Simulation summary

* BiSbTe3, sheet: DFT (PBEsol) IP 5.1 eV
* CuGaOS (P21/c), (001) surface, 14.7 Å film: rev-vdW-DF2 IP 5.1 eV
* trigonal HgCd₂Se₂Te (#156), (112̄0) surface plane, d_slab = 8.8 Å: vdW-DF3-opt1 IP 5.5 eV
* monoclinic AgNaF₂ (#12), (100) surface plane, d_slab = 10.9 Å: DFT (r2SCAN) IP 6.0 eV
* As₂Se₃, two-dimensional crystal: DFT (PBEsol) IP 5.3 eV
* monoclinic PdAg₂F₄ (#14), (010) surface plane, d_slab = 4.4 Å: DFT (LDA) IP 7.0 eV
* YMoO3 (Pnma), (100) surface, 11.8 Å film: hybrid DFT (HSE06) (remark: not the ground state) IP 3.7 eV
* tetragonal Zn₃Mg₂S₄Se (#119), (100) surface plane, d_slab = 5.8 Å: PBEsol+D3(BJ) IP 5.6 eV